| formula | case | theory | remark | log K for binding at 25 °C |
|---|---|---|---|---|
| substitution of H2PO2⁻ for H2O in aqueous [Ce(H2O)8]³⁺ to form [Ce(H2PO2)(H2O)7]²⁺ | ligand, in any protonation state: hypophosphite | r2SCAN-D4/SMD//B3LYP-D4 with 12 explicit outer waters | the same calculation in ωB97M-V/SMD missed its lab check; the method's mean absolute error on like measurements is 2.9 log units; Ce's f orbital was held fixed, which can move it by several kJ/mol | 3.8 |
| formation of [Zn(NH2OH)3(H2O)3]²⁺ from [Zn(NH2OH)2(H2O)4]²⁺ and NH2OH in aqueous solution with release of H2O | ligand, in any protonation state: hydroxylamine | DLPNO-CCSD(T)/CBS//B3LYP-D4 plus ωB97M-V/SMD solvation with no outer waters | the same calculation in ωB97M-V/SMD missed its lab check; the method's mean absolute error on like measurements is 9.5 log units; a structure keeps a stray imaginary mode | 1.7 |
| formation of [Sn(C2O4)2]²⁻ from [Sn(C2O4)(H2O)2] and C2O4²⁻ with release of 2 H2O in aqueous solution | ligand, in any protonation state: oxalate | r2SCAN-D4/SMD//B3LYP-D4 with 12 explicit outer waters | the same calculation in ωB97M-V/SMD missed its lab check; the method's mean absolute error on like measurements is 2.9 log units | 8.6 |